Simulation summary

When the (11-20) surface of hexagonal titanium diboride (film thickness 7.5 Å) is calculated with r2SCAN, the work function is 4.65 eV. In the lab, TiB2 (P6/mmm) shows a work function of 3.95 eV (Richardson constant 35 A/cm2/K2, thermionic emission). We ran r2SCAN on the (100) surface of RhSi$_{3}$Th in I4mm (film thickness 6.4 Å) and found that its work function is 3.86 eV. We ran PBEsol on the (001) surface of CrSi$_{6}$Ti$_{2}$ in C222 (film thickness 12.9 Å) (remark: doubtful) and found that its work function is 3.45 eV. We ran rev-vdW-DF2 on a freestanding sheet of Ge$_{2}$SbScSe$_{5}$ in P3m1 (2-layer) (remark: doubtful) and found that its work function is 4.22 eV.